Simulation summary

| Compound | Space group | System | Theory | Calculated energy gap [eV] | observed |
|---|---|---|---|---|---|
| (11-20)-oriented Ag₂LaSn surface | P6₃/mmc | t_film = 11.9 Å | r²SCAN | 0.00 | - |
| Mo₂Se₃Te₃Ti | Cm | - | r²SCAN+rVV10 | 0.00 | - |
| SrGeTeO6 | P312 | (11-20) surface, 10.2 Å film | r²SCAN | 2.32 | - |
| (11-20)-oriented Pd₃Pt surface | P-6m2 | t_film = 4.1 Å | PBEsol | 0.00 | - |
| (11-20)-oriented Au₂KTe₂Tl surface | P-3m1 | t_film = 4.7 Å | HSE06 | 1.01 | - |
| (11-20)-oriented Al₄As₄InSb surface | R3m | t_film = 8.3 Å | LDA | 1.05 | - |
| (010)-oriented CGe₂La₂Mn₂ surface | C2/m | t_film = 4.1 Å | HISS | 0.00 | - |
| (110)-oriented ordered ZnSe₀.₅Te₀.₅ surface | I-42d | t_film = 14.5 Å | N12-SX | 2.56 | bulk ZnSe0.5Te0.5 (alloy, F-43m): band gap = 2.12 eV |
| HgMgS₄Zn₂ | R3m | - | HSEsol | 1.89 | - |
| CoLaP₂Pd | P4/nmm | - | PBEsol | 0.00 | - |
| (001)-oriented iron chromium sulfide surface | C2/m | t_film = 5.1 Å | HSEsol | 0.00 | - |
| AgAl3AsPTe2 | I212121 | - | LDA | 0.62 | - |
| (110)-oriented Cd₂HgSSe₂ surface | Cmc2₁ | t_film = 12.8 Å | MS1 | 1.33 | - |
| CrInS₃ | Cmc2₁ | two-dimensional crystal, 2 layers thick | HSE12s | 2.07 | - |
| AlGaMgO₄ | Imma | - | HSE06 | 5.73 | - |
| ZrNi2Ga | - | (110) film, about 8 Å thick | PBEsol | 0.00 | - |